Relaxed structures from a DFT study of these cases:
- C on O's site with added H near the interface of amorphous Al2O3 on amorphous InGa3Zn2O8
- C on O's site near the interface of amorphous Al2O3 on amorphous InGa3Zn2O8

They can include metastable forms and reference structures, such as a clean host or a free molecule. Learned potentials proposed many of the starting structures, and made any amorphous part.

A periodic cell (Al52CGa30HIn10O157Zn20, charge +2, net moment 1 μB), relaxed in r2SCAN:
271
Lattice="11 0 0 0 11 0 0 0 25.3497" pbc="T T T"
Ga 8.333 3.855 0.203
O 7.787 9.363 0.225
O 0.247 9.892 0.268
In 2.505 3.892 0.408
Zn 7.368 0.298 0.695
Zn 3.578 0.662 0.687
O 5.589 7.16 0.74
Ga 9.53 9.112 0.881
Ga 5.514 5.227 1.04
O 8.874 5.442 1.127
Ga 3.416 7.319 1.056
O 5.747 3.2 1.248
O 3.648 5.447 1.186
In 10.909 6.183 1.196
O 1.476 7.709 1.215
O 9.004 2.798 1.581
Zn 10.95 2.879 1.644
O 0.338 0.987 1.73
O 2.965 2.286 1.692
O 3.267 10.111 1.793
Zn 1.419 9.69 1.865
O 8.91 10.543 2.125
O 6.2 0.39 2.278
O 0.699 4.503 2.344
O 9.787 7.797 2.27
Ga 5.974 2.148 2.698
Zn 8.2 6.421 2.683
O 5.914 5.524 2.918
O 3.886 7.782 2.87
Ga 10.216 0.416 3.085
Zn 8.722 3.683 3.211
O 7.194 7.96 3.254
Ga 2.775 2.027 3.47
O 0.319 9.861 3.544
Ga 3.823 9.863 3.511
In 7.232 9.995 3.479
Ga 5.547 7.287 3.557
Ga 10.616 8.115 3.883
O 4.581 2.598 3.968
O 7.242 2.575 3.967
Zn 4.692 4.625 4.05
O 0.853 6.754 3.975
Ga 1.151 4.839 4.093
O 2.91 0.394 4.229
O 8.713 5.266 4.218
O 9.95 1.855 4.262
Zn 2.699 7.159 4.434
O 5.379 9.677 4.474
O 1.671 2.96 4.579
O 3 5.226 4.798
O 8.568 10.728 4.928
Zn 1.505 10.33 5.014
O 2.916 8.939 5.092
Ga 8.217 1.554 5.177
O 5.056 7.153 5.405
O 9.952 8.162 5.561
Ga 5.349 2.45 5.693
Zn 10.822 2.779 5.794
O 5.787 4.263 5.825
O 0.408 4.713 5.848
O 6.535 1.127 6.109
In 7.819 4.958 6.062
Ga 4.555 8.879 6.083
O 8.724 2.908 6.449
Zn 10.725 6.491 6.421
In 2.35 4.009 6.557
In 8.942 9.59 6.666
Zn 4.782 5.819 6.787
O 0.966 10.667 6.771
O 3.904 2.406 6.925
O 6.915 9.224 7.105
O 4.314 10.495 7.132
Zn 2.492 0.801 7.221
O 1.276 7.394 7.194
O 9.119 5.916 7.309
O 1.149 2.432 7.385
Ga 6.133 10.876 7.501
Ga 0.881 9.091 7.692
O 6.416 5.906 7.857
O 8.957 0.281 8.038
O 3.281 5.264 7.998
O 4.284 8.084 7.987
In 8.221 2.233 8.387
O 10.137 8.972 8.362
Zn 2.599 7.092 8.543
O 6.202 1.394 8.68
Ga 4.482 2.087 8.727
In 6.309 7.892 8.741
Zn 9.226 5.143 9.003
Ga 3.906 9.775 9.027
Ga 0.643 2.626 9.146
O 2.031 9.386 9.107
O 3.268 0.791 9.164
O 9.953 3.289 9.3
Ga 6.095 4.882 9.364
O 5.761 9.908 9.453
O 4.746 3.61 9.64
O 7.62 3.956 9.587
Ga 9.738 0.007 9.741
Ga 9.66 8.024 9.863
O 0.332 0.98 9.998
O 1.745 3.896 9.977
Ga 3.386 4.852 10.034
O 7.91 7.509 9.956
O 5.008 6.193 10.155
O 10.23 6.313 10.236
O 8.355 1.133 10.448
Zn 1.94 10.899 10.433
Zn 6.507 0.403 10.503
O 2.202 6.721 10.528
O 9.99 9.555 10.916
O 3.495 9.523 11.126
In 0.69 5.248 11.205
In 8.842 2.983 11.343
Zn 8.097 6.607 11.726
Ga 2.375 8.167 11.779
O 5.44 0.95 11.984
H 3.204 1.31 11.981
O 3.616 4.882 11.974
Ga 4.723 6.401 12.015
O 10.803 3.337 12.058
O 8.36 4.801 12.213
C 2.326 0.748 12.322
O 6.322 7.061 12.446
Ga 0.599 1.649 12.464
Zn 4.59 10.245 12.659
O 8.665 8.136 12.94
O 0.803 8.386 12.902
Ga 10.027 9.475 12.859
O 10.232 0.51 12.961
O 3.67 7.59 13.005
O 0.561 5.586 13.23
Ga 6.207 1.963 13.283
O 8.039 2.292 13.318
O 2.64 10.909 13.346
O 5.984 3.777 13.537
Zn 4.074 4.108 13.636
Ga 6.955 8.251 13.701
O 6.29 9.995 13.747
Al 7.845 4.161 13.783
O 1.129 2.573 13.979
Al 0.105 4.03 13.962
Al 0.735 7.069 14.169
O 9.486 4.008 14.68
O 9.701 9.895 14.685
Ga 9.55 0.767 14.751
O 7.524 5.63 14.798
Al 3.813 7.5 14.88
O 5.506 1.415 14.991
O 4.261 5.697 14.964
O 2.14 6.79 15.141
O 5.859 7.605 15.14
O 3.558 9.302 15.111
Al 2.189 10.419 15.082
O 10.424 7.176 15.321
Al 6.386 10.888 15.289
O 3.302 3.401 15.355
Al 5.911 5.778 15.636
Al 1.507 2.478 15.733
O 0.903 4.282 15.695
Al 8.867 6.391 15.729
O 7.976 0.462 15.824
Al 2.571 5.122 15.765
O 2.333 0.928 15.935
O 10.528 1.862 15.971
O 0.865 9.554 15.953
Al 4.8 2.702 16.09
O 8.353 8.089 16.119
Al 10.083 8.844 16.058
Al 9.723 3.483 16.441
O 5.848 4.103 16.434
O 5.851 9.778 16.527
Al 6.707 8.172 16.78
Al 4.194 9.325 16.809
O 8.084 2.844 17.044
O 9.008 5.134 16.985
O 4.073 7.598 16.968
O 6.691 6.322 17.239
Al 7.308 4.417 17.424
Al 7.985 1.163 17.486
O 2.638 5.26 17.523
O 4.401 1.929 17.589
O 3.002 10.217 17.598
O 1.644 2.558 17.675
Al 1.286 9.603 17.71
Al 2.777 1.029 17.864
O 10.293 9.081 18.008
Al 2.93 6.914 18.123
O 10.423 3.445 18.171
O 1.502 7.941 18.219
O 6.588 0.56 18.347
Al 1.292 4.302 18.33
O 9.447 0.761 18.401
Al 0.012 1.76 18.449
O 0.999 0.187 18.506
O 6.96 8.507 18.504
O 0.222 5.705 18.554
Al 9.558 5.043 18.949
Al 10.864 7.405 18.948
Al 7.341 6.799 18.988
O 7.584 4.774 19.136
O 9.099 6.854 19.087
Al 5.214 1.534 19.179
Al 9.554 10.216 19.293
Al 6.453 9.996 19.473
O 3.475 0.945 19.619
O 4.752 9.327 19.565
O 3.541 6.745 19.745
O 1.98 4.214 20.041
O 6.034 2.876 20.125
O 6.037 6.426 20.138
O 0.571 1.873 20.171
O 8.083 10.138 20.22
Al 1.087 0.132 20.428
O 5.746 0.424 20.625
Al 6.208 4.672 20.554
Al 4.958 7.821 20.597
O 2.21 9.738 20.572
Al 3.886 10.486 20.647
O 9.875 4.679 20.667
O 0.286 7.472 20.664
O 10.561 10.266 20.709
Al 3.024 5.463 20.823
Al 1.38 2.994 21.214
O 4.445 4.567 21.399
O 6.329 8.698 21.445
Al 6.634 1.776 21.485
Al 0.132 5.8 21.542
Al 1.816 8.14 21.52
O 1.888 6.225 21.926
O 3.674 8.166 21.87
Al 7.711 9.602 21.875
O 8.316 2.325 21.957
O 7.255 4.847 22.05
Al 8.937 4.176 22.124
O 1.069 0.404 22.234
O 2.753 2.414 22.231
O 0.505 3.956 22.374
O 3.983 10.913 22.482
Al 10.712 10.164 22.552
Al 4.191 3.348 22.66
O 9.181 9.045 22.698
O 7.178 0.105 22.847
O 9.864 6.005 22.771
O 5.68 2.413 22.853
Al 2.541 0.794 23.029
O 0.908 8.824 23.025
O 5.068 6.381 23.427
Al 8.523 1.379 23.473
Al 6.628 5.728 23.462
Al 9.304 7.453 23.525
Al 4.244 7.88 23.489
Al 5.443 10.794 23.521
O 10.021 0.472 23.859
O 9.313 3.713 23.922
Al 0.078 3.953 24.046
O 7.632 7.096 24.02
O 5.441 9.114 24.099
O 4.075 3.442 24.425
O 2.147 0.52 24.693
O 2.941 8.002 24.673
Al 5.74 2.603 24.785
O 6.651 4.544 24.843
Al 1.112 8.379 24.776
O 5.202 0.826 24.95
O 7.557 1.923 24.88
O 0.939 5.155 24.996
O 10.314 7.703 24.968
Al 6.608 8.159 25.047
O 0.581 2.589 25.058
Al 0.427 0.743 25.204

A periodic cell (Al52CGa30HIn10O157Zn20, charge +3), relaxed in r2SCAN:
271
Lattice="11 0 0 0 11 0 0 0 25.3497" pbc="T T T"
Ga 8.295 3.878 0.23
O 7.779 9.377 0.217
O 0.251 9.904 0.263
In 2.49 3.898 0.409
Zn 7.301 0.292 0.628
Zn 3.577 0.686 0.702
O 5.552 7.168 0.659
Ga 9.529 9.127 0.881
Ga 5.503 5.227 1.008
Ga 3.434 7.33 1.005
O 8.89 5.463 1.091
O 5.764 3.211 1.214
O 3.644 5.456 1.154
In 10.936 6.201 1.208
O 1.497 7.724 1.183
O 9.014 2.824 1.575
Zn 10.953 2.887 1.648
O 0.359 1.004 1.725
O 2.973 2.3 1.692
O 3.283 10.125 1.787
Zn 1.44 9.68 1.853
O 8.941 10.541 2.131
O 6.226 0.404 2.28
O 0.732 4.497 2.324
O 9.811 7.804 2.263
Ga 6.011 2.17 2.673
Zn 8.228 6.431 2.673
O 3.914 7.786 2.815
O 5.953 5.53 2.853
Ga 10.255 0.41 3.078
O 7.21 7.99 3.138
Zn 8.744 3.733 3.197
Ga 2.808 2.039 3.471
Ga 5.582 7.297 3.475
O 0.355 9.86 3.54
Ga 3.866 9.883 3.493
In 7.282 10.01 3.469
O 4.609 2.64 3.922
O 7.286 2.615 3.924
O 0.87 6.738 3.899
Ga 10.644 8.11 3.88
Zn 4.738 4.683 4.046
Ga 1.179 4.828 4.079
O 2.961 0.405 4.239
O 9.995 1.855 4.245
O 8.729 5.299 4.226
Zn 2.712 7.144 4.337
O 5.426 9.65 4.452
O 1.7 2.955 4.588
O 3.019 5.229 4.772
O 2.946 8.912 5.031
Zn 1.552 10.319 5
O 8.586 10.732 4.968
Ga 8.266 1.582 5.123
O 5.134 7.092 5.316
Ga 5.353 2.5 5.64
O 10.022 8.156 5.57
Zn 10.825 2.801 5.804
O 5.812 4.288 5.812
O 0.434 4.716 5.829
O 6.551 1.173 5.979
Ga 4.573 8.775 6.001
In 7.849 4.967 6.085
O 8.748 2.882 6.451
In 2.375 4.032 6.549
Zn 10.772 6.486 6.46
In 9.093 9.618 6.711
Zn 4.814 5.864 6.809
O 1.031 10.596 6.778
O 3.934 2.373 6.886
O 4.42 10.44 7.016
Zn 2.449 0.862 7.175
O 1.395 7.309 7.178
O 7.071 9.263 7.215
Ga 6.219 10.878 7.24
O 9.19 5.859 7.336
O 1.168 2.442 7.389
Ga 0.988 9.001 7.681
O 6.477 5.895 7.847
O 4.369 7.99 7.83
O 3.33 5.215 8.019
O 9.175 0.276 8.09
O 10.256 8.84 8.347
In 8.28 2.159 8.398
O 6.265 1.193 8.617
Zn 2.657 7.048 8.633
Ga 4.578 1.987 8.65
In 6.351 7.88 8.774
Ga 3.987 9.775 8.774
Zn 9.296 5.076 9.029
O 3.314 0.725 9.066
O 2.216 9.276 9.061
Ga 0.693 2.597 9.168
O 9.992 3.202 9.319
Ga 6.159 4.842 9.334
O 4.851 3.496 9.581
O 7.667 3.894 9.555
O 5.589 9.676 9.687
Ga 9.797 0.012 9.85
Ga 9.706 7.961 9.864
O 1.79 3.865 9.987
Ga 3.477 4.695 10.006
O 7.953 7.453 9.967
O 0.452 0.94 10.062
O 5.005 6.103 10.116
O 10.252 6.247 10.281
Zn 1.99 10.813 10.364
Zn 6.477 0.237 10.511
O 8.356 1.089 10.477
O 2.185 6.799 10.595
O 10.029 9.501 10.912
In 0.785 5.265 11.241
In 8.854 2.939 11.367
H 3.372 1.68 11.507
O 3.043 9.804 11.572
Zn 8.095 6.567 11.76
O 3.649 4.789 11.937
Ga 2.28 8.187 11.916
O 5.54 0.857 12.022
Ga 4.687 6.376 11.97
O 10.795 3.384 12.051
O 8.268 4.716 12.225
C 2.629 1.352 12.266
Ga 0.658 1.688 12.417
O 6.294 7.028 12.431
O 10.335 0.493 12.874
O 8.634 8.124 12.947
Ga 10.04 9.455 12.872
O 3.635 7.489 12.981
O 0.698 8.353 12.981
Zn 4.428 10.29 12.993
O 3.074 0.856 13.299
O 0.598 5.591 13.27
Ga 6.261 1.826 13.359
O 8.132 2.149 13.499
O 6.029 3.651 13.573
Zn 4.136 4.094 13.642
Ga 6.907 8.26 13.668
Al 7.815 4.133 13.831
O 6.286 9.992 13.855
O 1.048 2.579 13.987
Al 0.073 4.05 13.965
Al 0.71 7.063 14.238
Ga 9.419 0.854 14.636
O 9.458 4.078 14.696
O 3.46 9.399 14.681
O 9.655 9.962 14.653
O 7.468 5.625 14.811
Al 3.799 7.603 14.888
O 4.22 5.719 14.965
O 5.488 1.379 15.065
O 5.812 7.613 15.143
O 2.126 6.843 15.209
O 3.28 3.405 15.336
O 10.372 7.186 15.35
Al 6.312 10.838 15.417
Al 5.858 5.784 15.639
Al 2.312 10.29 15.602
Al 1.419 2.482 15.721
O 0.879 4.297 15.708
Al 2.561 5.127 15.739
Al 8.826 6.384 15.73
O 7.929 0.386 15.895
O 10.448 1.884 15.941
O 2.28 0.974 15.972
Al 10.006 8.881 16.015
Al 4.755 2.691 16.094
O 8.313 8.097 16.139
O 0.774 9.516 16.069
Al 9.663 3.478 16.441
O 5.791 4.105 16.441
O 5.701 9.731 16.623
Al 6.66 8.166 16.755
O 8.029 2.829 17.037
O 8.943 5.132 17.001
O 3.974 7.68 17.01
O 6.627 6.327 17.247
Al 7.252 4.396 17.418
O 2.9 10.17 17.393
Al 7.955 1.146 17.502
O 2.598 5.237 17.51
O 4.359 1.932 17.612
Al 4.346 9.266 17.632
O 1.575 2.57 17.694
Al 1.118 9.559 17.822
Al 2.712 1.076 17.856
Al 2.833 6.875 18.098
O 10.24 9.083 18.106
O 10.366 3.455 18.176
Al 1.228 4.314 18.3
O 1.453 7.934 18.331
O 6.562 0.529 18.385
O 9.424 0.783 18.43
O 0.985 0.195 18.527
Al 10.97 1.779 18.466
O 0.166 5.721 18.545
O 6.867 8.488 18.515
Al 9.507 5.035 18.937
Al 7.279 6.771 18.979
Al 10.776 7.397 18.999
O 7.523 4.74 19.135
O 9.027 6.837 19.11
Al 5.188 1.51 19.187
Al 9.532 10.257 19.338
O 4.635 9.323 19.404
O 3.416 0.89 19.584
Al 6.459 9.958 19.569
O 3.529 6.732 19.709
O 1.935 4.232 20.022
O 0.536 1.888 20.186
O 6.026 2.798 20.173
O 6.009 6.392 20.162
O 8.078 10.198 20.262
Al 1.067 0.158 20.449
Al 6.184 4.611 20.549
O 5.625 0.351 20.613
Al 4.91 7.756 20.559
O 2.173 9.741 20.558
O 9.856 4.691 20.66
O 0.202 7.463 20.716
O 10.549 10.285 20.739
Al 3.848 10.492 20.691
Al 3.002 5.454 20.797
Al 1.364 3.013 21.201
O 6.274 8.798 21.223
O 4.416 4.538 21.363
Al 6.634 1.662 21.549
Al 1.762 8.153 21.513
Al 0.115 5.787 21.561
O 3.671 8.233 21.81
O 8.313 2.337 21.936
O 1.888 6.256 21.901
Al 7.662 9.631 21.899
O 7.233 4.84 22.04
Al 8.902 4.182 22.079
O 1.05 0.42 22.25
O 2.734 2.423 22.214
O 0.512 3.987 22.369
O 3.929 10.924 22.508
Al 4.179 3.343 22.647
Al 10.676 10.196 22.574
O 9.136 9.058 22.712
O 7.052 0.118 22.764
O 9.838 5.946 22.823
O 5.656 2.399 22.86
Al 2.509 0.827 23.047
O 0.876 8.842 23.018
O 5.049 6.406 23.298
Al 6.603 5.748 23.427
Al 4.227 7.9 23.44
Al 9.297 7.45 23.523
Al 5.405 10.817 23.518
Al 8.721 1.705 23.558
O 10.035 0.537 23.887
O 9.313 3.571 23.896
Al 0.08 3.981 24.04
O 7.606 7.122 23.971
O 5.458 9.112 24.02
O 4.062 3.446 24.414
O 2.935 8.023 24.625
O 2.151 0.542 24.71
Al 5.726 2.6 24.767
O 6.65 4.584 24.816
Al 1.103 8.395 24.764
O 7.543 1.958 24.877
O 5.214 0.815 24.973
O 0.929 5.184 24.983
O 10.304 7.717 24.961
Al 6.604 8.182 25.022
O 0.596 2.618 25.052
Al 0.439 0.759 25.222

A periodic cell (Al52CGa30HIn10O157Zn20, charge +4, net moment 1 μB), relaxed in r2SCAN:
271
Lattice="11 0 0 0 11 0 0 0 25.3497" pbc="T T T"
Ga 8.311 3.868 0.225
O 7.792 9.375 0.212
O 0.269 9.902 0.259
In 2.511 3.894 0.402
Zn 7.298 0.286 0.611
Zn 3.603 0.694 0.699
O 5.577 7.162 0.661
Ga 9.543 9.13 0.867
Ga 5.524 5.22 0.992
Ga 3.453 7.319 0.992
O 8.9 5.455 1.088
O 5.789 3.207 1.209
O 3.664 5.449 1.156
In 10.943 6.202 1.192
O 1.516 7.72 1.177
O 9.025 2.817 1.579
Zn 10.966 2.894 1.637
O 0.377 1.011 1.718
O 2.988 2.304 1.697
Zn 1.458 9.666 1.846
O 3.282 10.173 1.831
O 8.95 10.537 2.129
O 9.816 7.802 2.249
O 6.233 0.404 2.274
O 0.733 4.506 2.322
Ga 6.022 2.169 2.667
Zn 8.236 6.438 2.655
O 5.968 5.519 2.846
O 3.929 7.795 2.799
Ga 10.267 0.416 3.054
Zn 8.737 3.741 3.184
O 7.216 7.988 3.156
Ga 2.807 2.037 3.471
Ga 5.588 7.283 3.453
O 0.353 9.857 3.526
Ga 3.875 9.927 3.524
In 7.285 10.009 3.453
O 4.615 2.639 3.916
O 7.283 2.616 3.94
O 0.871 6.749 3.912
Ga 10.637 8.113 3.867
Zn 4.726 4.679 4.012
Ga 1.177 4.844 4.071
O 10.001 1.836 4.249
O 8.743 5.303 4.214
O 2.958 0.433 4.308
Zn 2.721 7.159 4.295
O 5.436 9.698 4.479
O 1.704 2.968 4.587
O 3.025 5.242 4.763
O 2.949 8.919 5.023
Zn 1.53 10.302 4.989
O 8.555 10.732 4.981
Ga 8.279 1.584 5.124
O 5.141 7.106 5.303
Ga 5.373 2.518 5.625
O 10.015 8.16 5.562
Zn 10.834 2.806 5.775
O 5.813 4.307 5.8
O 0.439 4.72 5.829
O 6.579 1.22 6.046
Ga 4.578 8.781 5.987
In 7.851 4.976 6.06
Zn 10.768 6.489 6.436
O 8.765 2.893 6.455
In 2.384 4.034 6.522
In 9.066 9.609 6.692
Zn 4.812 5.866 6.781
O 1.029 10.613 6.772
O 3.943 2.387 6.87
O 4.403 10.457 7.017
Zn 2.494 0.856 7.089
O 1.367 7.325 7.19
Ga 6.201 10.891 7.249
O 9.183 5.866 7.324
O 7.056 9.278 7.25
O 1.173 2.439 7.384
Ga 0.97 9.022 7.674
O 6.465 5.91 7.838
O 4.357 8.001 7.817
O 3.317 5.21 8.022
O 9.175 0.293 8.084
O 10.232 8.877 8.349
In 8.238 2.153 8.374
Ga 4.557 2.005 8.64
Zn 2.656 7.054 8.603
O 6.231 1.183 8.658
In 6.328 7.883 8.786
Ga 3.97 9.764 8.754
Zn 9.285 5.06 9
O 3.28 0.763 9.051
Ga 0.681 2.64 9.126
O 2.197 9.301 9.053
Ga 6.143 4.857 9.313
O 9.971 3.182 9.366
O 7.647 3.891 9.541
O 4.849 3.503 9.584
O 5.542 9.668 9.714
Ga 9.694 7.933 9.832
Ga 9.689 10.944 9.832
O 1.765 3.861 10.025
Ga 3.474 4.694 9.993
O 7.944 7.422 9.954
O 4.992 6.115 10.102
O 0.418 0.97 10.159
O 10.266 6.228 10.232
Zn 2.056 10.853 10.337
O 8.292 1.069 10.487
Zn 6.337 0.259 10.568
O 2.202 6.846 10.574
O 9.993 9.468 10.902
In 0.825 5.34 11.209
In 8.748 2.957 11.337
O 3.023 9.832 11.572
Zn 8.044 6.571 11.754
O 3.614 4.813 11.926
Ga 4.644 6.415 11.943
Ga 2.264 8.221 11.913
Ga 0.348 1.493 12.03
O 5.34 0.894 12.075
O 10.746 3.247 12.152
O 8.289 4.732 12.219
O 6.256 7.042 12.419
H 2.899 2.064 12.55
O 10.189 0.4 12.833
Ga 9.99 9.384 12.881
O 3.603 7.506 12.981
O 8.596 8.095 12.951
O 0.663 8.304 12.952
Zn 4.308 10.318 13.027
C 2.138 1.575 13.183
O 0.577 5.529 13.225
Ga 6.22 1.821 13.367
O 8.094 2.119 13.467
O 6.053 3.657 13.538
Zn 4.197 4.153 13.627
O 2.421 0.413 13.651
Ga 6.866 8.282 13.654
Al 7.826 4.136 13.823
O 6.284 10.027 13.827
O 1.381 2.435 13.926
Al 0.077 3.962 13.887
Al 0.704 7.012 14.209
Ga 9.355 0.816 14.616
O 9.475 4.027 14.648
O 3.518 9.385 14.725
O 9.642 9.94 14.658
O 7.496 5.625 14.796
Al 3.802 7.603 14.911
O 4.253 5.734 14.952
O 5.452 1.374 15.066
O 5.843 7.621 15.144
O 2.126 6.798 15.168
O 3.337 3.419 15.319
O 10.39 7.179 15.336
Al 2.299 10.405 15.432
Al 6.295 10.834 15.407
O 0.92 4.208 15.54
Al 5.89 5.798 15.634
Al 2.593 5.105 15.698
Al 8.831 6.408 15.732
O 10.507 1.91 15.788
Al 1.414 2.467 15.825
O 7.915 0.4 15.88
Al 10.045 8.886 16.027
O 0.804 9.575 16.009
O 2.336 1.026 16.067
Al 4.772 2.701 16.12
O 8.346 8.107 16.15
Al 9.663 3.464 16.406
O 5.822 4.112 16.425
O 5.725 9.727 16.624
Al 6.694 8.177 16.756
O 8.047 2.819 17.004
O 8.972 5.121 16.965
O 3.978 7.663 16.98
O 6.664 6.329 17.235
Al 7.281 4.397 17.404
O 2.92 10.187 17.378
Al 7.959 1.144 17.5
O 2.575 5.225 17.468
O 4.38 1.967 17.647
Al 4.341 9.262 17.598
O 1.578 2.594 17.726
Al 1.182 9.586 17.757
Al 2.746 1.062 17.892
O 10.368 3.44 18.142
Al 2.837 6.864 18.072
O 10.271 9.093 18.059
O 1.466 7.94 18.274
O 6.574 0.532 18.378
O 9.451 0.784 18.396
Al 1.264 4.316 18.355
O 1.006 0.205 18.531
Al 10.983 1.786 18.523
O 0.191 5.71 18.536
O 6.898 8.484 18.512
Al 9.528 5.032 18.925
Al 7.309 6.771 18.972
Al 10.809 7.402 18.97
O 7.559 4.736 19.118
O 9.06 6.835 19.079
Al 5.212 1.514 19.203
Al 9.564 10.251 19.313
O 4.656 9.315 19.378
O 3.434 0.891 19.608
Al 6.479 9.954 19.555
O 3.541 6.718 19.68
O 1.97 4.229 20.042
O 6.03 6.383 20.142
O 0.555 1.889 20.214
O 6.061 2.796 20.177
O 8.106 10.201 20.237
Al 1.1 0.145 20.448
Al 6.21 4.607 20.546
Al 4.934 7.755 20.529
O 5.65 0.344 20.608
O 9.887 4.684 20.644
O 2.202 9.729 20.552
O 0.236 7.459 20.687
O 10.573 10.283 20.723
Al 3.876 10.476 20.69
Al 3.036 5.462 20.807
Al 1.395 3.009 21.226
O 6.3 8.796 21.2
O 4.444 4.537 21.364
Al 0.138 5.791 21.549
Al 1.785 8.15 21.503
Al 6.665 1.657 21.552
O 3.702 8.217 21.791
O 8.343 2.337 21.934
O 1.909 6.259 21.9
Al 7.688 9.632 21.877
O 7.261 4.842 22.03
Al 8.932 4.185 22.072
O 1.081 0.406 22.247
O 2.76 2.418 22.227
O 0.531 3.993 22.369
O 3.954 10.911 22.505
Al 10.697 10.192 22.563
Al 4.207 3.341 22.65
O 9.158 9.057 22.696
O 7.076 0.112 22.753
O 9.855 5.949 22.803
O 5.681 2.394 22.858
Al 2.537 0.814 23.047
O 0.894 8.834 23.007
O 5.068 6.395 23.307
Al 6.625 5.744 23.42
Al 4.249 7.893 23.428
Al 9.315 7.45 23.51
Al 5.431 10.808 23.511
Al 8.754 1.709 23.555
O 10.064 0.536 23.88
O 9.337 3.574 23.896
Al 0.102 3.983 24.041
O 7.627 7.117 23.964
O 5.48 9.103 24.01
O 4.088 3.442 24.417
O 2.957 8.022 24.618
O 2.176 0.537 24.712
Al 5.753 2.596 24.761
O 6.67 4.576 24.807
Al 1.121 8.392 24.754
O 7.569 1.956 24.871
O 5.243 0.806 24.97
O 0.622 2.618 25.048
O 0.951 5.186 24.98
O 10.321 7.716 24.95
Al 6.623 8.174 25.013
Al 0.463 0.757 25.216
